At the GGA-PBE level, ordered Hf0.5Ti0.5S2(010) [Pc] (17.9 Å thick film) shows a surface formation energy of 0.35 J/m².

At the GGA-PBEsol level, a neutral sulfur vacancy defect (6-fold site) in silver chromium disulfide [R3m] (-2% biaxial strain in the (0001) plane, 28-atom supercell) shows an average outward relaxation of the first-neighbor shell around the defect of -0.185 Å and a greatest distance moved by any host atom of 0.410 Å.